DFT results

Task: estimate the GGA-PBEsol result for MnNiO8Te2 (space group P-3m1) (remark: doubtful).
Answer: electron effective mass 4.14 m_e

Task: estimate the GGA-PBEsol result for HfMo4O16Zr (space group C2/m) (remark: doubtful).
Answer: electron effective mass 0.93 m_e

Task: estimate the rev-vdW-DF2 result for Bi2In4Se9 (space group P-1).
Answer: electron effective mass 0.49 m_e

Q: What does N12-SX give for Al3As2In3Sb4 (space group P3m1)?
A: The electron effective mass is 0.07 m_e.

Q: What does HSE06+D3(BJ) give for C8H8BrNSe2 (space group P21)?
A: The electron effective mass is 2.31 m_e.

Q: What does r2SCAN meta-GGA give for Cd3Mg2O6Zn (space group P2/m) (uniaxial strain ε = -0.5% along [010])?
A: The electron effective mass is 0.21 m_e.

Q: What does r2SCAN+D3(BJ) give for face-centered cubic argon (at 1.5 GPa)?
A: The electron effective mass is 0.51 m_e.
In experiments on Ar (solid, Fm-3m) at ambient pressure, the electron mass is 0.45 m_e (from Wannier series of CH3I impurity, impurity exciton spectra).

Task: estimate the LAK result for H4Hg2N2BrCl (space group Pmm2) (-1.2% biaxial strain in the (001) plane).
Answer: electron effective mass 0.49 m_e

Task: estimate the GGA-PBEsol result for Ac2HfN2S2 (space group I4/mmm).
Answer: electron effective mass 0.40 m_e

Task: estimate the DFT-LDA result for SiCl4 (space group I-43m) (at 1 GPa).
Answer: electron effective mass 0.70 m_e

Task: estimate the r2SCAN meta-GGA result for mercury(II) metavanadate (HgV2O6) (space group Amm2).
Answer: electron effective mass 1.11 m_e

Q: What does r2SCAN meta-GGA give for Cl6Ge2Pb (space group C2/m) (-3% axial strain along [100] at fixed cross-section)?
A: The electron effective mass is 0.53 m_e.